First-principles data

Sc<sub>3</sub>CrO<sub>6</sub> (scandium chromium oxide) (space group R-3, no. 148) / r2SCAN+U / average self-force constant of Sc: 266 N/m / average self-force constant of Cr: 377 N/m / average self-force constant of O: 209 N/m
CrP2O8 (space group C2/c) / r2SCAN / NN O–O separation: 1.47 angstrom / minimum P–O interatomic distance: 1.50 angstrom / minimum Cr–O interatomic distance: 1.87 angstrom
Ag<sub>2</sub>HgSe<sub>3</sub>SiTe (space group Cm, no. 8), CB electrons / HSE06 with spin–orbit coupling / absolute Seebeck coefficient S(T = 300 K) at doping level N = 1e+18 cm⁻³: -241 μV K⁻¹ / absolute Seebeck coefficient S(T = 300 K) at doping level N = 1e+19 cm⁻³: -86 μV K⁻¹ / absolute Seebeck coefficient S(T = 300 K) at doping level N = 1e+20 cm⁻³: -37 μV K⁻¹
CsH<sub>3</sub>P<sub>2</sub>O<sub>7</sub>·H<sub>2</sub>O (space group P-1, no. 2) / r2SCAN (remark: without LO-TO splitting) / highest optical phonon frequency at Γ: 3733 cm-1